wurtzite beryllia (P63mc) | vdW-DF3-opt2 (remark: without LO-TO splitting) | highest zone-center phonon frequency: 878 cm-1; vs expt.: highest zone-centre phonon 1097 cm⁻¹ (bromellite, Raman)